Computed values

LuF3 [P-3m1], (10-10) surface, 6.6 Å film by PBE+D3(BJ) -> theoretical lowest direct bandgap 6.863 eV
Ru2ZnGe [P4/mmm] by SevenNet-l3i5 (machine-learned potential) -> heat of formation -0.1 eV atom⁻¹
ordered In0.5Ga0.5Se [P-3m1], two-dimensional (2D) nanosheet, 1-layer by PBE+D3(BJ) -> mean NN distance 2.573 Å, separation of the outermost nuclei along the surface normal 5.133 Å, cell length a 3.891 Å
KYF4 (potassium yttrium tetrafluoride) [R-3m], (11-20) surface, slab thickness = 10.1 Å by PBE -> mean NN distance 2.280 Å, geometric slab thickness excluding atomic radii 8.699 Å, shortest interatomic contact 2.120 Å
BiSbSeTe2 [Pm], sheet, 2 layers by r2SCAN (remark: doubtful) -> E_vac − E_CBM 4.4 eV
wurtzite boron monophosphide(10-10) surface [P6_3mc], slab thickness = 8.3 Å by HSE06 -> E_vac − E_CBM 4.1 eV
AlGa2AsSb2 [Imm2], Sn at the Al position, 1 in every 5 substituted by PBEsol -> cell length a 4.285 Å, lattice constant b 12.73 Å, c lattice constant 5.990 Å, average distance from the impurity site to the 4 nearest atoms 2.772 Å, relative change in volume per atom 2.112 %
ordered In0.8Al0.2P0.4As0.6(11-20) surface [R3m], slab thickness = 6.4 Å by PBE+D3(BJ) -> E_vac − E_VBM 5.0 eV
Ta [Im-3m] by PBE -> cell length a 3.318 Å [expt.: a = 3.3 Å (bcc, bulk)]
InGaAsSb [R3m], neutral Sb-on-Ga antisite, 52-atom cell, from the pure elements by PBE (remark: doubtful: it includes the strain energy of another functional's geometry) -> ΔE_f 1.7 eV
AlGaNP(010) surface [Cm], slab thickness = 5.2 Å by HSE06@PBE -> E_vac − E_VBM 5.6 eV
ordered Cd0.75Hg0.25Te [R3m], As at the Te position (site 1 of 4), 1 in every 16 substituted by PBE -> ΔE_sub 1.4 eV